{"compound": "bare RuAl(110)", "system": "intact adsorbed CF3COOH, coverage 1.00 per nm²", "method": "r²SCAN on r²SCAN+rVV10 geometries", "work function (WF) of the surface with the adsorbed species [eV]": 4.76}
{"compound": "Ru(0001), with a quarter layer of O in hcp hollows (2×2)", "system": "adsorbed product of the step Ti(NMe2)4 → Ti(NMe2)3* + NMe2*, coverage 0.99 per nm²", "method": "r²SCAN on r²SCAN+rVV10 geometries", "remark": "the product may have lower forms", "work function (WF) of the surface with the adsorbed species [eV]": 3.54}
{"compound": "0.5 ML O(3-fold hollow)/Mo(110)-(2×1)", "system": "intact adsorbed NH3, adsorbate coverage of 0.89 per nm²", "method": "r²SCAN on r²SCAN+rVV10 geometries", "work function (WF) of the surface with the adsorbed species [eV]": 4.30}
{"compound": "bare Ir(111) slab", "system": "intact adsorbed NMe3, adsorbate coverage of 0.98 per nm²", "method": "r²SCAN on r²SCAN+rVV10 geometries", "work function (WF) of the surface with the adsorbed species [eV]": 4.22}
{"compound": "CoSi2(111) (bare, Si-Co-Si termination)", "system": "reacted SF4 (split into FS (on Co and Si) and 3 × F (on Si)), adsorbate coverage of 0.91 per nm²", "method": "r²SCAN on r²SCAN+rVV10 geometries", "remark": "other products may be lower", "work function (WF) of the surface with the adsorbed species [eV]": 5.65}
{"compound": "bare (100) face of TiN", "system": "reacted N2O (split into N2 (on Ti) and O (on Ti)), adsorbate coverage of 0.86 per nm²", "method": "r²SCAN on r²SCAN+rVV10 geometries", "remark": "other products may be lower", "work function (WF) of the surface with the adsorbed species [eV]": 3.64}
{"compound": "bare (110) face of NiAl", "system": "adsorbed atomic S, adsorbate coverage of 1.08 per nm²", "method": "r²SCAN on r²SCAN+rVV10 geometries", "work function (WF) of the surface with the adsorbed species [eV]": 4.90}